Computed values

PBEsol on HSE06 geometries predicts that Ag on the Sn site in rutile stannic oxide (charge -1, spin 1, about D2h symmetry, nucleus: Sn with 6 O at 2.02 to 2.08 Å, 3.19 Å from the atom with the most spin, mean of 2 alike) (remark: the isotropic part lacks core polarization) has a Fermi contact term of the ¹¹⁹Sn hyperfine interaction of 88.9 MHz and an anisotropic ¹¹⁹Sn hyperfine coupling constant b (A∥ = a + 2b) of -3.19 MHz.